Calculated properties

According to PBEsol on HSE06 geometries, a vanadium-for-Hf substitution in hafnon (hafnium silicate) (charge -1, spin 1, about Cs symmetry, nucleus: Hf with 8 O at 2.10 to 2.29 Å, 3.52 Å from the atom with the most spin) (remark: hardly checked against measurements for such a metal; the isotropic part lacks core polarization) has an isotropic hyperfine coupling constant of ¹⁷⁷Hf of 3.87 MHz and a dipolar ¹⁷⁷Hf hyperfine coupling constant T (A∥ = a_iso + 2T) of 0.25 MHz.
At the optB88-vdW//rev-vdW-DF2 level, HCHO* → HCO* + H* on Ru(0001) with 3.1 Me-amd per nm² (1.59 nm² cell, Me-amd: N,N'-dimethylacetamidinate) (remark: the same calculation in rev-vdW-DF2 missed its lab check on clean surfaces' barriers; an adsorbed state may be short-lived) shows a reverse Ea relative to isolated adsorbed products of 0.38 eV.
According to r2SCAN, a suspended (11-20)-oriented film, 0.63 nm in thickness, of Pd2Al3 (space group P-3m1) (3 atomic layers) has a geometry-optimised interlayer separation (layers 1 and 2 from the top) of 2.046 Å and a geometry-optimised interlayer separation (layers 2 and 3 from the top) of 2.046 Å.
According to G0W0@ωB97X-D3(BJ)//ωB97X-D3(BJ), gaseous CoBr(CO)3 (name: bromotricarbonylcobalt) (remark: not checked against measurements; a ground state's spin is unsure) has an electron binding energy of occupied level 1, numbered downward from the highest with degenerate levels taken together of 8.8 eV, an electron binding energy of occupied level 2, numbered downward from the highest with degenerate levels taken together of 9.2 eV, an electron binding energy of occupied level 3, numbered downward from the highest with degenerate levels taken together of 9.4 eV, an electron binding energy of occupied level 4, numbered downward from the highest with degenerate levels taken together of 9.5 eV, an electron binding energy of occupied level 5, numbered downward from the highest with degenerate levels taken together of 9.7 eV and an electron binding energy of occupied level 6, numbered downward from the highest with degenerate levels taken together of 10.5 eV.
According to PBEsol ΔSCF on r2SCAN+rVV10 geometries, a surface Au atom (bonded to 9 Au, and to Cl of the adsorbate; level with the adsorbate-free surface's top heavy atom; one of 3 alike) beside the adsorbed product of the step TiCl4 → TiCl3* + Cl* on clean Au(111) (coverage 0.86 per nm²) (remark: its lab check passed, but had no case like this; the real surface's full reconstruction is left out; the product may have lower forms) has an Au 4f7/2 BE (vs. EF, one-point calibration to experiment) of 83.55 eV and an Au 4f7/2 core-level shift with respect to the substrate line of -0.39 eV.
According to RPBE//r2SCAN+rVV10, the ligand transfer F* + SiHCl(CH3)2 → Cl* + SiHF(CH3)2, which hands Cl to the added Hf atom (originally bonded to 6 F) on HfF4(100) with one added HfF4 unit (1.52 nm² cell) (remark: not checked against measurements) has a most strongly bound state energy found, relative to the isolated reactants of 0.31 eV and a ΔE from the most strongly bound state found to the isolated products of -0.31 eV.
At the r2SCAN level, a Si–Al defect pair (Si_N–Al_Si) in β-silicon nitride (on the N site with 3 Si neighbours at a mean 1.74 Å, net spin 1 μB at charge -1 and 0 μB at charge -2) (remark: one charge is never the lowest (negative U); the pair isn't bound at some charges; such barriers missed their lab check, and real ones can be far lower) shows a classical activation energy for electron capture at charge -1, from the CC diagram of 0.45 eV, a Marcus-theory energy barrier to electron capture, initial charge -1 of 0.32 eV and a Marcus barrier height for hole trapping at the defect with charge -2 of 0.88 eV.
According to r2SCAN, Rh2Si (space group Pnma) (Co2Si-type structure, axes b < a < c, in shear on (010) along [100], other stresses relaxed) has a minimum acoustic wave modulus ρv_min² (12.2% shear strain) of 27.9 GPa.
According to DD-r2SCAN, a Si–Si defect pair (Si_Hf–Si_Hf) in monoclinic hafnium oxide (net spin 0 μB at charge 0 and 1 μB at charge -1) (remark: one charge is never the lowest (negative U); such values missed their lab check) has a vertical electron photoionization energy of the defect in charge state -1 of 3.88 eV.
According to r2SCAN+rVV10, monoclinic (P21/c) ZrO2 with Sn on 6.25% of the cation sites (clamped to the polar phase's (001) plane at -2% biaxial strain, in its own lowest orientation, one quasi-random Zr30Sn2O64 cell) has a β of 97.7 degrees, a volume per cation of 34.04 Å³ and an average in-plane stress (positive = tensile, negative = compressive) of -9.0 GPa.
According to r2SCAN with a full core hole, an O atom (neighbours Ga at 1.83 Å (which has 4 O), Zn at 2.04 Å (4 O), In at 2.13 Å (5 O), Zn at 2.32 Å (4 O); 2.01 Å from the defect) at an O vacancy (charge +2; the missing O was bonded to 1 In, 1 Ga and 2 Zn; nearest metals Zn at 1.9 Å, In at 2.4 Å, Zn at 2.8 Å, Ga at 2.8 Å and Ga at 3.6 Å) in amorphous indium gallium zinc oxide with an atomic ratio of In:Ga:Zn = 2:1:1 (1 eV broadening, energy scale calibrated to ZnO's measured peak) (remark: such values missed their lab check; a learned potential made the glass; includes a lasting rearrangement of the glass) has an O K-edge absorption threshold (taken at a cross-section of 0.25 Mb) of 532.26 eV, an O K-edge XAS centroid (528–548 eV) of 538.39 eV and an oxygen K-shell absorption peak energy Ep (only peak) of 535.3 eV.
At the HISS level, a Ge-for-La substitution in hexagonal lanthanum oxide (space group P-3m1) (net spin 0 μB at charge +1 and 1 μB at charge 0) (remark: one charge is never the lowest (negative U); such values missed their lab check) shows a Franck–Condon relaxation energy in charge state +1 after a vertical transition from charge state 0 of 2.16 eV, a Huang–Rhys factor S for relaxation in charge state +1 from the geometry of charge state 0 of 61, an energy of the effective phonon mode at charge +1, 1D configuration coordinate for the +1/0 transition of 33 meV and an energy of the effective phonon mode at charge 0, 1D configuration coordinate for the +1/0 transition of 32 meV.
At the PBEsol on r2SCAN geometries level, Re solute in HfC (hafnium carbide) (space group Fm-3m) (rich limits set by the pure elements or spontaneous vacancies, ignoring other compounds) (remark: the same calculation in r2SCAN missed its lab check; this route is in doubt) shows an activation energy for Hf-vacancy-mediated diffusion at equilibrium under Hf-rich conditions, referenced to the most stable site of 12.44 eV and an equilibrium activation energy Q for diffusion via Hf vacancies in the C-rich limit, measured from its lowest-energy site of 11.23 eV.
At the r2SCAN level, an O atom (bonded to 2 In and 2 Zn; 3.09 Å from the defect) at an O vacancy with one H 4.1 Å away (charge -1; as H on metal; the missing O was bonded to 1 In and 3 Zn; the metals nearest to the vacant site are In at 1.4 Å, Zn at 1.8 Å, Zn at 2.1 Å, Zn at 2.7 Å and Zn at 3.3 Å) in amorphous In-Zn-O with In:Zn = 1:3 (remark: not checked against measurements; a learned potential made the glass; it may ionize in a larger cell; metals trap two of the electrons, and in HSE06 such forms are almost never as stable as charge +1; without the cell's charged background, about 0.2 eV higher per unit of positive charge; with the core hole its sign may differ) shows an O 1s binding energy shift in the initial-state approximation, relative to the O mean in the pristine film of 0.33 eV and a defect-induced initial-state shift in the O 1s binding energy of the same atom of 0.01 eV.
At the r2SCAN+rVV10 level, the band of the C-C stretch of CH bonded to two C and Pt (mixed with the bend of CH bonded to two C and Pt; the 3rd highest in wavenumber of 3 such; one mode per cell) at the reacting site after the step Pt(MeCp)Me3 → C9H15Pt* + H* (Pt(MeCp)Me3 dissociates at a C-H bond of the ring's methyl) on clean Ir(111) (1.0 nm² cell) (remark: not checked against measurements; the product may have lower forms) shows an IR intensity per cell with the field normal to the surface of 0.0 km/mol.
According to ωB97M-V/SMD//B3LYP-D4, the second transition state in the aqueous cleavage of the Al-Sb bond of AlCl2(H2O)-SbH2 (a cluster model of AlSb) by H3PO4 (3 further explicit waters, etchant at 1 mol/L, a path on which the metal first binds the new group; at this point: Al-Sb breaks and 2 H transfers) has an Al-Sb Wiberg bond order (bond to the leaving group) of 0.62, an intrinsic atomic orbital partial charge on the central aluminum atom of 1.00 e and an IAO charge on the leaving Sb of 0.12 e.
At the RPBE level, Cl_Mo at the coincidence interface of tetragonal MoSi2(110) with elemental Ru(0001) (one solute atom per 1.24 nm², matched at 7:19 surface cells, rotated by 4.2°, Ru strained by 1.6% and 1.3%) (remark: not checked against measurements; an idealized interface, with no sites tried inside the Ru) shows a segregation energy at the most stable site, relative to a substitutional site in bulk MoSi2 (negative = favorable segregation) of -2.83 eV.
At the RPBE//rev-vdW-DF2 level, adsorbed HCO on Mo(110) with preadsorbed Br at 6.2 atoms/nm² (1.12 nm² cell) (remark: the same calculation in rev-vdW-DF2 missed its lab check on clean surfaces) shows a reaction energy to form it from the gases CH4, H2O and H2 of 1.51 eV and a change in adsorption energy relative to the clean surface (positive = weaker binding) of 0.55 eV.
According to RPBE on r2SCAN geometries, the recoil ejection of OSiCl3 from the surface of α-quartz SiO2(0001) with 9.7 geminal silanols per nm², then OH replaced by Cl at 9.7 per nm² (kick along the outward normal to the group OSiCl3 as a whole, which has 1 O-Si bond to the surface and whose O lies 2.95 Å below the highest atom, 1.44 nm² cell at 0 K) (remark: not checked against measurements) has a neutral OSiCl3 removal energy at frozen geometry of 4.10 eV.
At the HSE06 on r2SCAN geometries level, an In atom (neighbours O at 2.09, 2.11, 2.11 and 2.14 Å; H at 1.99 Å; nearest metal In at 3.14 Å; 1.99 Å from the defect) at an O vacancy holding one H (charge 0; as H on metal; the missing O was bonded to 1 In and 2 Ga; nearest metals In at 2.1 Å, Ga at 2.1 Å, Ga at 2.2 Å, Ga at 3.1 Å and In at 3.4 Å) in amorphous In-Ga-O with In:Ga = 1:1 (remark: not checked against measurements; a learned potential made the glass; this method's Ga and In couplings were 30 to 70% too small in two measured radicals; the isotropic part lacks core polarization; this form is never the stable one in HSE06) shows a ¹¹⁵In isotropic hyperfine coupling constant of 92.0 MHz, a principal ¹¹⁵In hyperfine coupling constant of least magnitude of 85.0 MHz, a principal hyperfine parameter Aii of ¹¹⁵In (second largest in magnitude) of 85.0 MHz and a largest-magnitude principal value of the ¹¹⁵In hyperfine tensor of 106 MHz.
According to LAK on r2SCAN geometries, an O atom (bonded to 1 In, 2 Ga and 1 Zn; 3.36 Å from the defect) at an O vacancy (charge +2; the missing O was bonded to 4 Zn; nearest metals Zn at 2.2 Å, Zn at 2.5 Å, Zn at 2.6 Å, Ga at 3.3 Å and Ga at 3.6 Å) in amorphous indium gallium zinc oxide with an atomic ratio of In:Ga:Zn = 1:1:2 (remark: such values missed their lab check; a learned potential made the glass) has an electric quadrupole coupling constant C_Q of the O-17 nucleus of 2.03 MHz.
According to ωB97M-V//ωB97X-D3(BJ), the gas-phase oxidative addition Rh(C2H4)2(acac) + SiH2Cl2 → Rh(SiH2Cl)(C2H4)2(acac)Cl (acac: acetylacetonate) (remark: this method missed its lab check on transition metals' reaction enthalpies) has a 298 K reaction enthalpy of 11.3 kJ/mol, a ΔG_rxn (100 °C, 1 bar) of 71.5 kJ/mol, a ΔG_rxn (200 °C, 1 bar) of 88.1 kJ/mol, a ΔG_rxn (300 °C, 1 bar) of 104.5 kJ/mol and a ΔG_rxn (400 °C, 1 bar) of 120.8 kJ/mol.
At the HSE06 level, a Cd-for-Ge substitution in rutile germanium dioxide (space group P42/mnm) (charge -1, spin 1/2, about D2h symmetry, nucleus: Ge with 6 O at 1.79 to 1.93 Å, 3.48 Å from the atom with the most spin, mean of 4 alike) shows a CQ(⁷³Ge) of 41.4 MHz, a η_EFG of 0.30 and a spin density integrated over the atom's Voronoi cell of 0.000 electrons.
At the r2SCAN on r2SCAN+rVV10 geometries level, the reaction Mg-O + NH3 → Mg-NH2 + H-O of one molecule with one Mg-O bond in MgSiO3 (amorphous) (at one 1.96 Å bond picked as typical, with the attacked Mg bonded to 4 O, and the leaving O to 1 Si and 3 Mg at angles of 90°, 95° and 156° to the bond) (remark: not checked against measurements; a learned potential made the glass; other bonds change too; the search is unsure in glasses with a metal) shows an encounter complex energy relative to the infinitely separated molecule and glass of 1.01 eV.
According to G0W0@ωB97X-D3(BJ)//ωB97X-D3(BJ), gaseous BH3(NCMe) (name: (acetonitrile)trihydridoboron) has an electron binding energy of occupied level 1, numbered downward from the highest with degenerate levels taken together of 10.5 eV, an electron binding energy of occupied level 2, numbered downward from the highest with degenerate levels taken together of 13.6 eV, an electron binding energy of occupied level 3, numbered downward from the highest with degenerate levels taken together of 14.4 eV, an electron binding energy of occupied level 4, numbered downward from the highest with degenerate levels taken together of 17.2 eV, an electron binding energy of occupied level 5, numbered downward from the highest with degenerate levels taken together of 18.0 eV and an electron binding energy of occupied level 6, numbered downward from the highest with degenerate levels taken together of 19.9 eV.
According to r2SCAN, vacancy-assisted Au migration in Ti2AlC (space group P63/mmc) (on Al's site, paired with a vacancy of Al) (remark: this method missed its lab check; diffusion in real samples may be far faster) has an activation energy of diffusion with equilibrium vacancies, referenced to bulk Al of 3.77 eV.
At the r2SCAN level, a Ga atom (bonded to 4 O; 3.27 Å from the defect) at an O vacancy (charge +2; the missing O was bonded to 2 In and 2 Ga; nearest metals Ga at 2.1 Å, In at 2.3 Å, Ga at 2.4 Å, In at 2.7 Å and Ga at 3.3 Å) in amorphous indium gallium zinc oxide with an atomic ratio of In:Ga:Zn = 2:3:1 (remark: such values missed their lab check; a learned potential made the glass; the sign means little, as η is near 1) shows a NQCC C_Q for Ga-71 of 18.2 MHz and a quadrupolar asymmetry of 0.96.
At the r2SCAN+rVV10 level, a surface Si atom (bonded to Si and 4 Ti, and to In of the adsorbate; level with the adsorbate-free surface's top heavy atom) beside reacted InCl3 (split into In (on Si) and 3 × Cl (on Ti)) on bare (001) surface of C54-TiSi2 (coverage 0.64 per nm²) (remark: the thin slab distorts; the surface is metastable, as it has a lower form; other products may be lower) shows a Si-Si bond distance of 2.54 Å, a length of the shortest silicon–titanium bond of 2.56 Å, a largest bonded Si–Ti distance of 2.80 Å and a length of the Si-In bond to the adsorbed species of 2.91 Å.
According to RPBE ΔSCF on r2SCAN+rVV10 geometries, a C atom (bonded to 2 H and C, and to Cu of the surface; one of 2 alike) of intact adsorbed C2H4 on bare Cu(100) (coverage 0.99 per nm²) has a C 1s BE (vs. EF, one-point calibration to experiment) of 284.06 eV.
At the HISS level, N replacing O near the interface of an amorphous HfO2 layer on amorphous InGaZn4O7 (2.8 Å into the amorphous HfO2 from interface 2, at a site bonded to 3 Hf + 1 Zn) (remark: one site in one model; shallow levels aren't counted; includes a wider rearrangement of the stack; a more oxidized form may be more stable) shows a thermodynamically stable charge state with EF at the valence band maximum of amorphous InGaZn4O7 of 5 e and a q(EF = E_CBM), a-InGaZn4O7 of -1 e.
According to r2SCAN on HSE06 geometries, O on N's site next to Si on B's site in h-BN (space group P63/mmc) (at the measured lattice, charge -1, spin 1/2, about C1 symmetry, nucleus: B with 3 N at 1.52 to 1.53 Å, 2.16 Å from the atom with the most spin) (remark: this charge is never the stable one; in a test radical the isotropic part was over 25% off the all-electron value) has an isotropic component of the boron-11 hyperfine interaction of 72.5 MHz and an axial part b of the boron-11 hyperfine tensor (where A∥ = a + 2b) of 8.93 MHz.
According to rev-vdW-DF2, SiH3 adsorbed on Ni/Si-terminated NiSi(111) precovered with 8.6 CO per nm² (1.16 nm² cell) (remark: the surface itself rearranges; the layer rearranges into a higher form than its reference, and a lower one may exist) has a shortest bond from adsorbate Si to surface Si of 2.38 Å and an internal Si-H bond length of the adsorbate of 1.49 Å.